[N12] hcp Ru [P63/mmc]: density of electronic states g(E) within roughly 0.4 eV on either side of the Fermi level = 0.828 states/eV per atom
[vdW-DF3-opt2] rhombohedral CuIrMg2O6 [R3, No. 146]: density of electronic states g(E) within roughly 0.4 eV on either side of the Fermi level = 0.582 states/eV per atom
[N12] tetragonal NiNbSi [P4/nmm, No. 129]: density of electronic states g(E) within roughly 0.4 eV on either side of the Fermi level = 0.698 states/eV per atom
[DFT-r2SCAN] hexagonal InNi3: density of electronic states g(E) within roughly 0.4 eV on either side of the Fermi level = 0.854 states/eV per atom, maximum local spin moment = 0.267 μ_B
[DFT-PBEsol] Y2PTe [R-3m], (11-20) surface, 6.1 Å film: work function = 3.39 eV
[DFT-PBEsol] monoclinic MoPAs(110) surface [C2/m, No. 12], 8.9 Å film: work function = 4.78 eV
[AM05] orthorhombic TiZrN [Pmmn, No. 59], P_N, 1 in 8: density of electronic states g(E) within roughly 0.4 eV on either side of the Fermi level = 0.691 states/eV per atom
[DFT-PBEsol] CsCl-type TlLa [Pm-3m, No. 221], Vac_La^×, 32-atom cell, La-rich: E_form = 1.67 eV
[DFT-r2SCAN] tetragonal Zn2Ni4La(100) surface [I4/mmm, No. 139], 9.3 Å film: avg. NN distance rNN = 2.454 Å, slab thickness between the outermost nuclei = 8.309 Å, separation of the closest pair of atoms = 2.278 Å
[DFT (LDA)] monoclinic Ga2In2S5Se [C2, No. 5] (remark: doubtful: it includes the strain energy of another functional's geometry): ΔEf = -0.62 eV atom⁻¹
[TM] BaAu2InSn [I-4m2], (100) surface, 9.3 Å film (remark: doubtful: it includes the strain energy of another functional's geometry): E_surf = 0.85 J/m2
[MS0] rhombohedral FeRb2Se2O6 [R-3m, No. 166]: maximum local spin moment = 3.681 μ_B